Relaxed structures from a DFT study of Ga on In's site next to N on O's site in In2O3 (Ia-3); on the In site with 6 O at a mean 2.19 Å

They can include metastable forms, forms that only their symmetry keeps from distorting, and reference structures, such as a clean host or a free molecule. Many lattices were held, and may come from another functional. Learned potentials proposed many of the starting structures, and made any amorphous part.

A supercell with the defect (1 Ga, 63 In, 1 N and 95 O atoms, charge +3, net moment 2 μB), relaxed in HSE06:
160
Lattice="0 -10.157 -10.157 0 -10.157 10.157 -10.157 0 10.157" pbc="T T T"
In -0.019 -10.137 -10.118
In -2.181 -10.152 -7.627
In -0.005 -7.613 -7.261
O -0.961 -11.57 -6.424
O -1.458 -8.829 -6.018
In -2.492 -12.386 -5.107
O -1.411 -13.904 -4.094
O -3.806 -8.817 -4.065
O -4.071 -11.592 -3.766
O -1.342 -11.137 -3.656
O -0.968 -6.498 -3.739
N -6.499 -9.932 -2.768
In -2.161 -15.267 -2.542
In -2.861 -10.169 -2.529
In -2.164 -5.053 -2.539
In -4.906 -12.854 -2.291
In -0.025 -17.742 -2.175
O -6.143 -10.744 -1.891
O -3.689 -14.323 -1.394
O -1.339 -9.177 -1.426
O -0.958 -13.828 -1.34
O -4.071 -8.74 -1.3
O -0.937 -3.616 -1.338
O -1.42 -16.585 -0.955
O -3.723 -11.531 -0.986
O -1.408 -6.406 -0.987
In -5.079 -15.228 0.022
In -2.517 -13.057 0.013
In -2.489 -7.926 0.024
In -5.077 -5.056 0.02
In -0.006 -5.085 -0.004
In -2.542 -2.876 -0.007
In -7.668 -12.403 0.065
In -4.93 -10.129 0.132
O -6.482 -8.838 0.928
O -3.664 -16.575 0.992
O -1.437 -11.494 0.954
O -3.652 -6.413 0.969
O -1.406 -1.342 0.961
O -6.059 -11.568 1.22
O -4.117 -13.802 1.337
O -0.959 -8.745 1.335
O -4.1 -3.652 1.336
O -0.981 -18.881 1.352
O -1.342 -14.271 1.43
O -8.819 -11.138 1.406
O -6.425 -6.06 1.421
O -1.345 -4.106 1.411
O -3.693 -9.135 1.487
In -5.088 -7.586 2.208
In -0.028 -2.555 2.209
In -2.882 -15.241 2.543
In -2.179 -10.172 2.546
In -7.29 -10.141 2.528
In -2.88 -5.078 2.536
In -5.084 -12.708 2.872
In -0.035 -7.596 2.853
In -5.086 -2.575 2.868
O -3.749 -11.141 3.634
O -8.832 -9.187 3.646
O -3.706 -1.017 3.605
O -1.351 -16.216 3.658
O -6.426 -14.289 3.663
O -9.188 -13.81 3.73
O -0.986 -11.602 3.727
O -6.065 -8.742 3.713
O -4.104 -6.505 3.737
O -1.349 -6.049 3.661
O -6.426 -4.101 3.657
O -4.127 -16.687 3.754
O -6.505 -11.519 4.042
O -3.666 -13.913 4.1
O -1.419 -8.812 4.101
O -8.737 -6.416 4.107
O -3.652 -3.746 4.105
In -0.038 -10.174 5.015
In -4.968 -0.064 4.975
In -2.538 -17.433 5.078
In -5.081 -15.259 5.067
In -7.617 -13.052 5.073
In -2.564 -12.367 5.075
In -10.147 -10.161 5.088
In -5.083 -10.158 5.064
In -7.62 -7.963 5.078
In -2.549 -7.282 5.079
In -5.079 -5.104 5.057
In -0.014 -5.064 5.072
In -7.617 -2.868 5.088
O -1.418 -13.891 6.038
O -8.721 -11.516 6.05
O -3.659 -8.823 6.05
O -6.475 -16.791 6.122
O -6.501 -6.426 6.053
O -6.049 -13.895 6.421
O -4.122 -11.596 6.408
O -9.178 -8.743 6.419
O -0.947 -6.529 6.41
O -6.032 -3.678 6.401
O -3.702 -16.183 6.49
O -8.804 -14.293 6.497
O -1.332 -11.118 6.503
O -6.414 -9.19 6.488
O -3.724 -6.049 6.502
O -8.8 -4.066 6.491
In -0.015 -12.715 7.249
In -10.138 -12.704 7.285
In -5.08 -7.612 7.277
In -4.939 -17.651 7.386
In -7.282 -15.249 7.636
In -7.945 -10.16 7.617
In -2.9 -10.159 7.617
In -7.275 -5.068 7.604
In -5.08 -12.708 7.959
In -10.136 -7.614 7.95
O -8.802 -16.245 8.748
O -3.721 -14.268 8.73
O -6.415 -11.13 8.748
O -1.328 -9.198 8.728
O -8.803 -6.026 8.731
O -6.037 -16.64 8.84
O -9.178 -11.575 8.815
O -4.118 -8.725 8.827
O -6.048 -6.437 8.819
O -9.05 -1.366 8.759
O -8.75 -19.042 9.096
O -6.455 -3.557 9.127
O -6.5 -13.893 9.182
O -3.659 -11.495 9.183
O -8.718 -8.804 9.186
In -7.613 -17.459 10.149
In -10.146 -10.158 10.147
In -10.149 -15.245 10.174
In -7.62 -12.356 10.158
In -5.082 -10.162 10.17
In -2.561 -7.957 10.164
In -7.615 -7.269 10.161
O -8.732 -13.906 11.132
O -8.75 -3.756 11.13
O -6.503 -8.802 11.196
O -9.175 -16.692 11.489
O -6.063 -11.577 11.524
O -9.188 -6.496 11.495
O -8.826 -11.136 11.587
O -3.748 -9.185 11.601
O -6.426 -6.038 11.581
In -10.155 -12.709 12.343
In -5.085 -7.622 12.372
In -7.96 -15.241 12.697
In -7.294 -10.178 12.705
In -7.971 -5.074 12.689
O -8.831 -9.171 13.802
O -9.178 -13.793 13.906
O -6.073 -8.764 14.028
O -8.759 -6.388 14.245
O -6.494 -11.487 14.308
In -7.69 -7.9 15.142
In -10.154 -15.235 15.223
O -8.758 -11.413 16.258
O -9.112 -8.75 16.579
Ga -8.539 -10.126 17.733

A supercell with the defect (1 Ga, 63 In, 1 N and 95 O atoms, charge +3), relaxed in HSE06:
160
Lattice="0 -10.157 -10.157 0 -10.157 10.157 -10.157 0 10.157" pbc="T T T"
In -0.134 -10.177 -9.986
In -2.237 -10.13 -7.556
In -0.003 -7.609 -7.235
O -0.99 -11.572 -6.383
O -1.435 -8.814 -6.011
In -2.527 -12.38 -5.072
In -0.008 -10.164 -5.046
O -1.417 -13.915 -4.09
O -3.683 -8.813 -4.097
O -4.113 -11.588 -3.736
O -0.958 -6.474 -3.735
O -1.361 -11.15 -3.622
In -2.161 -15.275 -2.544
In -2.899 -10.153 -2.54
In -2.179 -5.053 -2.549
In -4.921 -12.866 -2.294
In -0.047 -17.831 -2.231
O -3.693 -14.318 -1.397
O -1.375 -9.166 -1.421
O -0.96 -13.852 -1.331
N -8.013 -10.407 -1.323
O -4.144 -8.771 -1.322
O -0.895 -3.55 -1.331
O -1.411 -16.614 -0.979
O -3.841 -11.525 -0.982
O -1.414 -6.382 -0.985
In -0.002 -15.292 0.007
In -5.087 -15.216 0.025
In -2.54 -13.063 0.012
In 0.001 -10.154 -0.016
In -2.512 -7.926 0.004
In -5.06 -5.071 -0.004
In 0 -5.074 -0.002
In -2.549 -2.876 0.001
In -4.982 -10.105 0.129
In -7.624 -12.407 0.201
O -1.461 -11.5 0.929
O -3.663 -16.559 0.974
O -6.481 -8.821 0.98
O -3.649 -6.415 0.968
O -1.475 -1.359 1.047
O -4.129 -13.794 1.342
O -6.042 -11.536 1.298
O -0.963 -8.745 1.331
O -4.103 -3.657 1.337
O -1.014 -18.86 1.389
O -1.349 -14.284 1.418
O -6.403 -6.048 1.425
O -1.342 -4.106 1.41
O -8.847 -11.168 1.51
O -3.701 -9.135 1.468
In -0.007 -12.717 2.163
In -5.072 -7.588 2.227
In -0.046 -2.577 2.274
In -2.886 -15.24 2.549
In -2.185 -10.167 2.527
In -2.876 -5.072 2.538
In -7.297 -10.136 2.582
In -5.074 -12.698 2.906
In -0.016 -7.602 2.855
In -5.083 -2.552 2.865
O -3.741 -11.122 3.643
O -6.415 -4.123 3.636
O -4.115 -16.662 3.739
O -1.344 -16.204 3.662
O -6.422 -14.265 3.661
O -0.98 -11.595 3.712
O -8.832 -9.176 3.677
O -6.057 -8.727 3.739
O -4.095 -6.497 3.738
O -1.341 -6.045 3.658
O -3.744 -0.996 3.659
O -9.186 -13.825 3.773
O -3.653 -13.896 4.105
O -6.497 -11.505 4.089
O -1.431 -8.805 4.083
O -8.731 -6.406 4.112
O -3.658 -3.738 4.107
In -0.054 -10.144 4.998
In -7.601 -2.912 5.022
In -2.54 -17.417 5.09
In -5.069 -15.236 5.081
In -0.002 -15.225 5.066
In -7.612 -13.05 5.099
In -2.553 -12.351 5.068
In -5.077 -10.149 5.083
In -7.625 -7.956 5.097
In -2.549 -7.275 5.069
In -5.076 -5.103 5.055
In -0.002 -5.086 5.09
O -1.418 -13.872 6.046
O -6.478 -16.629 6.057
O -8.738 -11.52 6.059
O -3.646 -8.813 6.056
O -6.505 -6.416 6.054
O -6.049 -13.84 6.424
O -4.092 -11.58 6.415
O -9.188 -8.742 6.429
O -0.96 -6.549 6.404
O -6.045 -3.682 6.394
O -6.399 -19.439 6.457
O -3.724 -16.202 6.509
O -8.814 -14.311 6.544
O -1.303 -11.097 6.492
O -6.414 -9.178 6.509
O -3.729 -6.042 6.501
O -8.807 -4.04 6.482
In -0.008 -12.674 7.224
In -5.051 -17.767 7.281
In -10.15 -12.711 7.293
In -5.079 -7.597 7.28
In -7.274 -15.277 7.626
In -7.956 -10.16 7.621
In -2.886 -10.152 7.618
In -7.291 -5.056 7.596
In -5.078 -12.701 7.952
In -10.153 -7.606 7.953
O -8.794 -16.432 8.738
O -3.705 -14.25 8.732
O -6.418 -11.145 8.73
O -8.807 -6.014 8.727
O -6.031 -16.672 8.816
O -9.187 -11.576 8.817
O -1.298 -9.212 8.769
O -4.1 -8.717 8.814
O -6.05 -6.406 8.81
O -9.052 -1.302 8.931
O -6.479 -3.501 9.127
O -6.503 -13.923 9.177
O -3.646 -11.485 9.178
O -8.745 -8.797 9.176
O -8.631 -19.36 9.309
In -7.622 -12.373 10.144
In -7.624 -7.262 10.148
In -7.552 -17.439 10.191
In -5.084 -10.16 10.152
In -2.57 -7.948 10.168
O -8.743 -13.936 11.1
O -6.506 -8.803 11.113
O -8.748 -3.769 11.174
O -9.164 -16.717 11.487
O -6.061 -11.584 11.492
O -9.187 -6.499 11.491
O -8.834 -11.15 11.573
O -3.748 -9.184 11.581
O -6.429 -6.028 11.567
In -5.08 -7.608 12.334
In -7.963 -15.248 12.685
In -7.285 -10.168 12.666
In -7.962 -5.091 12.717
O -8.81 -9.18 13.818
O -9.187 -13.808 13.875
O -6.043 -8.741 13.866
O -6.512 -11.5 14.261
O -8.745 -6.414 14.251
In -7.572 -7.9 15.125
In -5.042 -10.164 15.177
O -8.71 -11.467 16.185
O -9.128 -8.747 16.571
Ga -7.939 -10.078 17.124
